[transition-state theory on rev-vdW-DF2//r²SCAN+rVV10] amorphous Al2O3 with 7.2 OH per nm², Mo(CO)6 adsorbed on a full inhibitor layer of benzenethiol (bound by PhSH + OH* → C6H5S* + H2O; 2.7 per nm²), less one molecule per cell,, 1.11 nm² cell (remark: not checked against measurements; a better pose may have been missed; one patch of a glass that a learned potential made; the slab has a lower form; with estimated vibrations): activation energy for molecular desorption from the Arrhenius equation at 250 °C = 0.51 eV, log10(k_des/s⁻¹) for molecular desorption at 150 °C = 11.4, log10(k_des/s⁻¹) for molecular desorption at 250 °C = 12.6
[RPBE on rescaled r²SCAN geometries] NbAs (I4_1md), freestanding (001) thin film (t = 0.59 nm), 4 atomic layers, unlike faces with the top one Nb-terminated, with 8.3 F atoms/nm² adsorbed in an ordered layer on the top face, 300 K, current along the less conductive in-plane <100> axis (remark: not checked against measurements; functionals differ widely on its moments): ballistic Landauer conductance per unit width at μ − EF = -0.2 eV = 2.60 G₀/nm, ballistic Landauer conductance per unit width at μ − EF = -0.1 eV = 2.06 G₀/nm, ballistic Landauer conductance per unit width at μ − EF = +0.1 eV = 2.33 G₀/nm, ballistic Landauer conductance per unit width at μ − EF = +0.2 eV = 2.22 G₀/nm
[CCSD(T)//PBE0-D3(BJ)] gas-phase reaction GeMe3(CF3) → GeMe3 + CF3: BDE at 298 K = 348.9 kJ mol⁻¹
[HSE06] wurtzite AlN, chromium atom occupying an aluminum lattice site, in its lowest form at each charge (remark: not checked against measurements): (0/-1) charge transition level above the VBM at -1.5% hydrostatic volume change = 3.668 eV, (0/-1) charge transition level above the VBM at +1.5% hydrostatic volume change = 3.543 eV, (0/-1) charge transition level above the VBM at -2% biaxial strain in the (001) plane = 3.876 eV, (0/-1) charge transition level above the VBM at +2% biaxial strain in the (001) plane = 3.297 eV, thermodynamic transition level (0/-1) relative to the valence band maximum, uniaxial stress along [100] giving -1% strain, energetically preferred orientation = 3.682 eV, thermodynamic transition level (0/-1) relative to the valence band maximum, uniaxial stress along [100] giving +1% strain, energetically preferred orientation = 3.576 eV
[HSE06] O interstitial in amorphous Ga-Zn-O (Ga:Zn = 5:1), at a site where it rests at charge 0 as a peroxide ion, with O bonded to Ga at 2.06 Å, Ga at 2.07 Å, and O bonded to Ga at 1.93 Å, Ga at 2.06 Å (remark: a learned potential made the glass; not checked against measurements, and a related check on crystals missed; a single hole may be bound too weakly; one site in one model): correlation energy U including structural relaxation = -1.18 eV
[r²SCAN] 3C-SiC (F-43m) with Ga on 0.926% of the Si sites (4.5×10²⁰ cm⁻³), periodic array of neutral dopants, at the undoped r2SCAN lattice, no spin-orbit coupling (remark: not checked against measurements): energy shift upon doping of the lowest component of the split valence band maximum = -0.210 eV, spectral weight in the lowest-energy level arising from valence band edge splitting = 15 %, energy shift upon doping of the second-lowest component of the split valence band maximum = 0.070 eV, second-lowest-sublevel spectral weight of the split valence band edge Ev = 84 %
[r²SCAN on HSE06 geometries] alpha-quartz SiO2, zirconium atom occupying a silicon lattice site adjacent to a missing oxygen atom, charge -1, spin 1/2, about C1 symmetry, nucleus: Si with 4 O at 1.58 to 1.63 Å, 3.27 Å from the atom with the most spin: Voronoi atomic spin population ρ = 0.007 electrons
[rev-vdW-DF2//r²SCAN+rVV10] Sn(NMe2)4 adsorbed on Si0.5Ge0.5(100)-(2×1), with one H on each dimer atom, coverage 0.82 per nm², reacted: split into SnC6H18N3 (on Ge) and C2H6N (on Si), 1 Sn-N bond opened (remark: not checked against measurements; one random arrangement of the alloy; other products may be lower): reactive adsorption energy E_ads vs. gas-phase adsorbate (more negative = stronger binding) = -1.38 eV